Calculated properties

| formula | symmetry | system | functional | remark | result |
|---|---|---|---|---|---|
| Os2Fe4GaSn | Amm2 | +2.4% biaxial strain in the (010) plane, other dimensions held | DFT-LDA | - | density of states within about 0.2 eV of the Fermi level 1.056 states/eV per atom; spin polarisation near the Fermi level -12.67 %; largest spin moment on one atom 2.223 μB |
| LiAgHgTaTe$_4$ | No. 16 | - | GAM | - | density of states within about 0.2 eV of the Fermi level 0.237 states/eV per atom |
| AuCu | No. 221 | lattice fixed to that of PdCu | rSCAN | - | density of states within about 0.2 eV of the Fermi level 0.268 states/eV per atom; mean Fermi velocity 11.99 10⁵ m/s |
| Ag$_6$Au$_2$In | No. 71 | lattice fixed to that of Cu$_2$Ag$_6$In | HSE | - | density of states within about 0.2 eV of the Fermi level 0.229 states/eV per atom |
| D0a TaNi$_3$ | - | -1% (001) biaxial strain | OFR2 | - | density of states within about 0.2 eV of the Fermi level 0.606 states/eV per atom |
| Cs$_3$Rb$_3$Bi$_2$ | No. 156 | - | vdW-DF2 | - | density of states within about 0.2 eV of the Fermi level 0.709 states/eV per atom |
| CuSnBi | R-3m | - | GGA-PBEsol | doubtful | density of states within about 0.2 eV of the Fermi level 0.375 states/eV per atom |
| Co$_2$AuCu$_2$In | No. 156 | - | GGA-PBEsol | - | density of states within about 0.2 eV of the Fermi level 1.036 states/eV per atom; spin polarisation near the Fermi level -62.55 %; largest spin moment on one atom 1.173 μB |
| TiAu$_2$ | No. 139 | [100]–[001] shear strain: +3.6% | DFT-LDA | - | density of states within about 0.2 eV of the Fermi level 0.719 states/eV per atom; mean Fermi velocity 1.607 10⁵ m/s; largest spin moment on one atom 0.000 μB |
| HfV$_5$Cr$_2$ | No. 139 | - | r²SCAN | - | density of states within about 0.2 eV of the Fermi level 1.550 states/eV per atom; shear modulus (Hill average) 29.79 GPa; Young's modulus (Hill average) 84.83 GPa; elastic constant C11 270.2 GPa; elastic constant C12 146.3 GPa; elastic constant C13 142.5 GPa |
| Rh$_5$Au | No. 123 | lattice fixed to that of Rh$_5$Ni | DFT-LDA | - | density of states within about 0.2 eV of the Fermi level 1.179 states/eV per atom |
| Y$_2$Cu$_2$In | No. 127 | under uniaxial strain of +2.4% in the [110] direction | r²SCAN | - | density of states within about 0.2 eV of the Fermi level 0.733 states/eV per atom; uniaxial stress, positive in tension 1.865 GPa |